r2SCAN+rVV10 run on amorphous Ge30Sb13As12Te45 (remark: a learned potential made the glass) finished: mean Born effective charge of arsenic = -0.49 e, mean Born effective charge of germanium = 1.76 e, mean Born effective charge of antimony = 2.61 e, mean Born effective charge of tellurium = -1.89 e